First-principles data

Nb2Be17 in R-3m by r2SCAN meta-GGA -> formation energy from the elements -0.2 eV atom⁻¹
ordered In0.5Al0.5N in P21 by r2SCAN meta-GGA -> formation energy from the elements -0.8 eV atom⁻¹
thiospinel CoRh2S4 in Fd-3m by r2SCAN meta-GGA -> formation energy from the elements -0.6 eV atom⁻¹
InAsSe3 in R3m by r2SCAN+rVV10 -> formation energy from the elements -0.4 eV atom⁻¹
PrAl2Si2 in P-3m1 by DFT (PBEsol) -> formation energy from the elements -0.4 eV atom⁻¹
In2BiAs in I-42d by HSE06+D3 -> formation energy from the elements -0.1 eV atom⁻¹
SrAcBi6 in P4/mmm by r2SCAN+rVV10 -> formation energy from the elements -0.6 eV atom⁻¹
Co5Sn7 in I4mm by r2SCAN meta-GGA -> formation energy from the elements 0.1 eV atom⁻¹
InSbTe3 in P21/m by r2SCAN+rVV10 -> formation energy from the elements -0.3 eV atom⁻¹
C2H6N4S2 in C2/c by r2SCAN+rVV10 -> formation energy from the elements -0.1 eV atom⁻¹
Heusler Rh2CuSn in Fm-3m by r2SCAN+rVV10 -> formation energy from the elements -0.4 eV atom⁻¹
La23HfAl72 in P-6m2 by r2SCAN meta-GGA -> formation energy from the elements -0.5 eV atom⁻¹
CaAg2SnSe4 in I-4 by r2SCAN meta-GGA -> formation energy from the elements -0.7 eV atom⁻¹
BaSr11Lu24O48 in Imm2 by r2SCAN meta-GGA -> formation energy from the elements -3.6 eV atom⁻¹
FeZrCl6 in P-31c by r2SCAN+rVV10 -> formation energy from the elements -1.8 eV atom⁻¹
AlNbO4 in P-421m by r2SCAN meta-GGA -> formation energy from the elements -3.0 eV atom⁻¹
Ga9As8N in P1 by r2SCAN meta-GGA -> formation energy from the elements -0.4 eV atom⁻¹
Na2TeO4 in Pbcn by r2SCAN+rVV10 -> formation energy from the elements -1.6 eV atom⁻¹ [experiment: Na2TeO4 (phase not stated): formation enthalpy -313 kcal/mol (298 K)]
Ti4BN2 in Cmcm by DFT (PBEsol) -> formation energy from the elements -1.4 eV atom⁻¹
Zr2CoP in P21/m by DFT (PBEsol) -> formation energy from the elements -1.0 eV atom⁻¹
HfTa5Mo6 in Immm by DFT (PBEsol) -> formation energy from the elements -0.2 eV atom⁻¹
Mn2Fe3Ga3 in Cmmm by r2SCAN meta-GGA -> formation energy from the elements -0.1 eV atom⁻¹
2Ha-TaSe2 by r2SCAN+D4 -> formation energy from the elements -0.9 eV atom⁻¹
TbNi2Zn9 in I41/amd by r2SCAN meta-GGA -> formation energy from the elements -0.3 eV atom⁻¹